Simulation summary

According to r2SCAN+rVV10, orthorhombic CuAgRuCo in Pmm2, orthorhombic has a density of states within about 0.2 eV of the Fermi level of 0.659 states/eV per atom, a mean Fermi velocity of 4.250 10⁵ m/s, a spin polarisation near the Fermi level of -17.48 % and a largest spin moment on one atom of 2.006 μB.
At the PBEsol level, hexagonal Ni₆PtPd in P6̄m2, hexagonal (alternating spin-up and spin-down (0001) planes) (remark: doubtful) shows a density of states within about 0.2 eV of the Fermi level of 2.858 states/eV per atom.
At the HSE06+D3(BJ) level, monoclinic W₂NbS₃Te₂Se in Cm, monoclinic shows a density of states within about 0.2 eV of the Fermi level of 0.255 states/eV per atom.
According to HSE06, Lu2C in P-3m1 (on the lattice of Sc2C) has a density of states within about 0.2 eV of the Fermi level of 0.383 states/eV per atom and a mean Fermi velocity of 3.192 10⁵ m/s.
At the r2SCAN level, tetragonal Pd₅VSi in P4/mmm, tetragonal (constrained to the TiPd₅Si lattice) shows a density of states within about 0.2 eV of the Fermi level of 0.318 states/eV per atom, a spin polarisation near the Fermi level of 54.49 %, a shear modulus (Hill average) of 74.49 GPa, a Young's modulus (Hill average) of 196.0 GPa, an elastic constant C11 of 256.2 GPa and an elastic constant C12 of 145.0 GPa.
According to AM05+SOC, tetragonal SnInAu₂ in P4/mmm, tetragonal has a density of states within about 0.2 eV of the Fermi level of 0.412 states/eV per atom.
According to PBEsol+SOC, tetragonal Al₄Co₂Fe in I4/mmm, tetragonal has a density of states within about 0.2 eV of the Fermi level of 0.430 states/eV per atom, a largest spin moment on one atom of 0.188 μB and a largest orbital moment on one atom, in size of 0.006 μB.
At the mBEEF level, Fe5In in Cmmm (remark: doubtful: the average over energy may be far from the value at the Fermi level itself, and can even change the other way) shows a density of states within about 0.2 eV of the Fermi level of 0.528 states/eV per atom.
According to TM, Y4Ir3Au in P4/mmm (+1% uniaxial strain along [100]) (remark: doubtful) has a density of states within about 0.2 eV of the Fermi level of 0.453 states/eV per atom.
At the PBEsol level, orthorhombic SnNbO₄ in Cmmm, orthorhombic shows a density of states within about 0.2 eV of the Fermi level of 0.273 states/eV per atom.
At the LDA level, monoclinic Fe₂HfYCGe₂ in Cm, monoclinic (P = 5 GPa) shows a density of states within about 0.2 eV of the Fermi level of 0.509 states/eV per atom.
At the PBEsol level, rhombohedral W₄Ta₃ in R3m, rhombohedral shows a density of states within about 0.2 eV of the Fermi level of 0.562 states/eV per atom.